DFT results

PBEsol on HSE06 geometries predicts that a Ga substitutional on Al neighboring a Mg substitutional on Al in theta-alumina (charge 0, spin 1/2, on the Al site with 4 O at a mean 1.77 Å and the Al site with 6 O at a mean 1.93 Å, about C1 symmetry, nucleus: Al with 6 O at 1.87 to 1.97 Å, 1.97 Å from the atom with the most spin) (remark: HSE06, which gave the structure, may spread the hole too far; the isotropic part lacks core polarization) has an isotropic component of the aluminum-27 hyperfine interaction of -10.3 MHz and a b(²⁷Al) = (A∥ − A_iso)/2 of 0.48 MHz.
r2SCAN on HSE06 geometries predicts that a Sb substitutional on N in wurtzite aluminum nitride (charge +2, spin 1, about Cs symmetry, nucleus: Al with 3 N at 1.85 to 1.86 Å and 1 Sb at 2.44 Å, 2.44 Å from the atom with the most spin) (remark: the isotropic part lacks core polarization) has an isotropic component of the aluminum-27 hyperfine interaction of -7.84 MHz and a b(²⁷Al) = (A∥ − A_iso)/2 of 1.42 MHz.